Formula; Space group; System; Functional; Remark; Result
gaseous tetrakis(trifluorophosphine)platinum (Pt(PF3)4); -; Pt atom (bonded to 4 P), isolated molecule; HSE06 ΔSCF on r2SCAN+rVV10 geometries; "its lab check passed, but lacked some of these elements; its calibration, in a metal, may not carry over; less sure for a transition metal in a compound"; vacuum-referenced Pt 4f7/2 core-level binding energy calibrated against one experimental peak 80.48 eV
isolated Sn atom on free-standing monolayer 1H-MoS₂ containing a tilt grain boundary of misorientation angle 21.8° made of 5- and 7-membered rings with S-S homoelemental bonds; -; -; HSE06+rVV10 on r2SCAN+rVV10 geometries; "not checked against measurements; the top is a crossing of two electronic states; assumes that the spin changes freely"; barrier to cross the sheet from its landing position 1.62 eV
I + Lu system (two neutral atoms in free space); -; lowest electronic state found, head-on collision, vs. center-of-mass energy; scalar-relativistic r2SCAN; not checked against measurements; "r_min at 1000 eV 0.739 angstrom; r_min at 3000 eV 0.546 angstrom"
dissociation of adsorbed N(CH₃)₃ into adsorbed CH₃N(CH₂)CH₃ and H on Pt(111); -; -; r2SCAN+rVV10//rev-vdW-DF2; not checked against measurements; reaction energy relative to isolated adsorbed species, without coadsorbate interactions -0.31 eV
PtGe; Pnma; glide by [100] on the (010) slip plane, slip between adjacent atomic layers 1.86 Å apart, cell setting with b < a < c; LDA on r2SCAN geometries; not checked against measurements; γus (normal relaxation only) 1720 mJ/m²
Gd-doped wurtzite GaN with Gd on 33.3% of cation sites; -; 0 GPa, Ga₃₂Gd₁₆N₄₈ quasirandom supercell, single configuration; DFT-PBEsol; the same calculation in r2SCAN+rVV10 missed its lab check; "basal-plane high-frequency permittivity ε∞,11, 3 ∥ c 6.84; optical dielectric constant along the c-axis 6.90"
TiSi₂; Fddd; Mn substitutional on Ti (MnTi); DFT-r2SCAN; not checked against measurements; dissolution energy of Mn with elemental bulk Mn and Ti as reference states 1.44 eV
an O vacancy near the interface of amorphous Al2O3 on amorphous In3GaZn2O8; -; 2.0 Å into the amorphous Al2O3 from interface 1, at a site bonded to 2 Al + 1 In, Fermi level at the VBM of amorphous In3GaZn2O8, against O2 molecules; HISS; "one site in one model; includes a wider rearrangement of the stack; not converged with the cell's size; not checked against measurements"; "formation energy of the defect with charge q = +1 2.21 eV; formation energy of the defect with charge q = 0 4.98 eV"
In-Ga-Zn oxide (amorphous, 5:1:3 metal atomic ratio); -; O atom (bonded to 2 In, 1 Ga and 1 Zn at 1.87 to 2.51 Å), sample 3, generated by quenching, no defect introduced; HSE06 on r2SCAN geometries; "such values missed their lab check; a learned potential made the glass"; oxygen-17 quadrupolar coupling C_Q -2.93 MHz
TiB₂; P6/mmm; vacancy-mediated migration of Al, Ti sublattice, paired with V_Ti, rich limits at the elemental references or the onset of spontaneous vacancy formation, other compounds not considered; DFT-r2SCAN; "this method missed its lab check; may not be converged with the cell's size; diffusion in real samples may be far faster"; "Ea for diffusion, equilibrium cv, Ti-rich 10.76 eV; Ea for diffusion, equilibrium cv, B-rich 7.39 eV"
Si-rich a-SiN:H with 13 at.% H (Si₅₂N₅₆H₁₆ model); -; reaction Si-N + H2O → Si-OH + H-N of one molecule with one Si-N bond, at one 1.78 Å bond picked for a low transition state, with the attacked Si bonded to 3 N and 1 Si, and the leaving N to 3 Si at angles of 103° and 113° to the bond, in the product; r2SCAN+rVV10; the glass is a bond-switching model; "r(Si_attacked–N_leaving) 2.53 angstrom; d(Si–O) between the attacked atom and the O from the molecule 1.66 angstrom; distance d(O–H) between the molecule's O and the H being transferred 2.15 angstrom; internuclear distance r from the migrating H to the leaving-group N 1.02 angstrom"
BHBr2 adsorbed on Mo(321); -; -; detailed balance with unit sticking on r2SCAN+rVV10//rev-vdW-DF2; the same calculation in rev-vdW-DF2 missed its lab check on binding energies; "log10 k_des(200 °C) in s⁻¹ -16.5; log10 k_des(300 °C) in s⁻¹ -10.7; log10 k_des(400 °C) in s⁻¹ -6.7"
low-density a-InGaZnO₄ (ρ = 4.75 g/cm³); -; "O atom (bonded to 3 In; to 3 In and 1 Zn without the defect; 2.48 Å from the defect) at an O vacancy (charge +2; the missing O was bonded to 2 In and 1 Zn; nearest metals In at 2.2 Å, Zn at 2.3 Å, In at 2.4 Å, Ga at 3.2 Å and In at 3.5 Å)"; LAK on r2SCAN geometries; "such values missed their lab check; a learned potential made the glass; includes a lasting rearrangement of the glass"; oxygen-17 quadrupolar coupling C_Q 3.57 MHz
ring-opening step cyclo[C(C)CCHCHCHCH]* -> CCHCHCHCHCC* on the Ru(101̄5) surface; -; -; RPBE//rev-vdW-DF2; -; activation barrier relative to the adsorbed reactant 0.83 eV
InN; -; As at an interstitial site (Asᵢ), each chemical potential set to the energy per atom of the pure element; r2SCAN with HSE06 band edges; "an unsure finite-size correction; a lower state may be missing; not checked against measurements"; "defect formation enthalpy with the Fermi energy at midgap 2.33 eV; equilibrium charge state for a mid-gap Fermi level 3 e"
IrO adsorbed on the Ir(211) surface; -; -; rev-vdW-DF2; this method missed its lab check; formation energy (reference species: Ir(s), H₂O(g), H₂(g)) 0.21 eV